Simulation summary

compound & symmetry & method & valence spin splitting [meV] & conduction spin splitting [meV] \\
\hline
Mg$_3$In$_2$S$_6$ & P3m1, #156 & r2SCAN + SOC & 8 & 0.00 \\